Crystal, Symmetry, Case, Method, Remark, Result
alpha-quartz silica, -, "Ge-Al pair (Ge_Si–Al_Si), charge 0, spin 1/2, about C1 symmetry, nucleus: O with 1 Si at 1.60 Å and 1 Al at 1.71 Å, 2.63 Å from the atom with the most spin", DD-PBE0 on HSE06 geometries, "HSE06, which gave the structure, may spread the hole too far", isotropic part of the ¹⁷O hyperfine tensor -16.9 MHz; b(¹⁷O) in A∥ = a + 2b -11.1 MHz; Voronoi spin population of the atom 0.060 electrons
HZO, Pc, "vacant Hf site (Va_Hf), polar orthorhombic phase, Hf and Zr in alternate (001) planes, charge -1, spin 1/2, about C1 symmetry, nucleus: O with 1 O at 1.32 Å and 1 Zr at 2.42 Å, part of the defect and with the most spin", DD-PBE0 on HSE06 geometries, the state is in doubt, isotropic part of the ¹⁷O hyperfine tensor -48.3 MHz; b(¹⁷O) in A∥ = a + 2b -103 MHz; ¹⁷O quadrupolar coupling constant C_Q 16.8 MHz; Voronoi spin population of the atom 0.604 electrons
alpha-Al2O3, R-3c, "As on Al's site, charge -1, spin 1/2, about C3 symmetry, nucleus: O with 4 Al at 1.87 to 1.99 Å, 2.9 Å from the atom with the most spin, mean of 3 alike", hybrid DFT (HSE06), -, isotropic part of the ¹⁷O hyperfine tensor -21.0 MHz; b(¹⁷O) in A∥ = a + 2b -3.65 MHz; ¹⁷O quadrupolar coupling constant C_Q 2.27 MHz; EFG asymmetry (V_xx − V_yy)/V_zz 0.41; Voronoi spin population of the atom 0.035 electrons; s contribution to the site's PAW-sphere spin magnetisation 0.002 electrons
rutile titanium dioxide, P4₂/mnm, "Cu substitutional on Ti (Cu_Ti), charge -1, spin 1, about D2h symmetry, nucleus: O with 2 Ti at 1.90 to 1.92 Å and 1 Cu at 1.99 Å, 1.99 Å from the atom with the most spin, mean of 4 alike", hybrid DFT (HSE06), -, isotropic part of the ¹⁷O hyperfine tensor -25.7 MHz; b(¹⁷O) in A∥ = a + 2b -12.9 MHz; ¹⁷O quadrupolar coupling constant C_Q -3.95 MHz; EFG asymmetry (V_xx − V_yy)/V_zz 0.70; Voronoi spin population of the atom 0.151 electrons; s contribution to the site's PAW-sphere spin magnetisation 0.007 electrons